Calculated properties

diamond cubic Si (Fd-3m), interstitial Be, charge +1, spin 1/2, about D3d symmetry, nucleus: Si with 4 Si at 2.35 to 2.36 Å, 3.56 Å from the atom with the most spin, mean of 2 alike | r²SCAN on HSE06 geometries | N↑ − N↓ in the atom's Voronoi cell: 0.011 electrons
ferroelectric orthorhombic HfO2, O_i–Zr_Hf pair, charge +1, spin 1/2, about C1 symmetry, nucleus: Hf with 7 O at 2.03 to 2.25 Å, 4.56 Å from the atom with the most spin | DFT-HSE06 (remark: this charge is never the stable one; the electron may be partly the host's own) | N↑ − N↓ in the atom's Voronoi cell: 0.002 electrons | integrated d spin density inside the atomic PAW sphere: 0.001 electrons
A-type La2O3, Cr_La defect, charge -2, spin 5/2, about C1 symmetry, nucleus: La with 7 O at 2.39 to 2.76 Å, 5.4 Å from the atom with the most spin | PBEsol on HSE06 geometries (remark: this charge is never the stable one; the ground state is unsure) | N↑ − N↓ in the atom's Voronoi cell: 0.006 electrons
4H-SiC, Ru_Si defect, 4H polytype, charge +1, spin 1/2, on the hexagonal site of Si, about C1 symmetry, nucleus: Si with 4 C at 1.87 to 1.91 Å, 3.11 Å from the atom with the most spin | DFT-HSE06 (remark: sensitive to the k-mesh) | N↑ − N↓ in the atom's Voronoi cell: 0.011 electrons | s-orbital spin population in the atom's PAW sphere: 0.002 electrons | site-projected net spin of p character (PAW sphere): 0.006 electrons | integrated d spin density inside the atomic PAW sphere: 0.001 electrons
α-Al2O3 (R-3c), N on O's site next to Si on Al's site, charge +1, spin 1/2, about C1 symmetry, nucleus: Si with 5 O at 1.77 to 1.91 Å and 1 N at 1.80 Å, part of the defect, 1.8 Å from the atom with the most spin | DD-PBE0 on HSE06 geometries | N↑ − N↓ in the atom's Voronoi cell: -0.003 electrons
zinc-blende GaP, Zr_Ga defect, charge -1, spin 1, about Td symmetry, nucleus: P with 4 Ga at 2.35 to 2.37 Å, 4.53 Å from the atom with the most spin, mean of 12 alike | DD-PBE0 on HSE06 geometries (remark: a mean over unlike nuclei or directions) | N↑ − N↓ in the atom's Voronoi cell: 0.010 electrons
monoclinic ZrO2, Ta_Zr–La_Zr pair, charge +1, spin 1/2, about C1 symmetry, nucleus: Ta with 7 O at 1.90 to 2.33 Å, part of the defect, 2.12 Å from the atom with the most spin | DFT-HSE06 (remark: a lower, rearranged state exists) | N↑ − N↓ in the atom's Voronoi cell: -0.021 electrons | s-orbital spin population in the atom's PAW sphere: -0.018 electrons | integrated d spin density inside the atomic PAW sphere: -0.022 electrons | atomic f spin population ρ_f (PAW sphere): 0.001 electrons
ordered Hf0.5Zr0.5O2 (Pc, No. 7), Ti_Hf–La_Zr pair, polar orthorhombic phase, Hf and Zr in alternate (001) planes, charge -2, spin 1/2, about C1 symmetry, nucleus: La with 8 O at 2.21 to 2.83 Å, part of the defect, 3.58 Å from the atom with the most spin | DD-PBE0 on HSE06 geometries | N↑ − N↓ in the atom's Voronoi cell: 0.002 electrons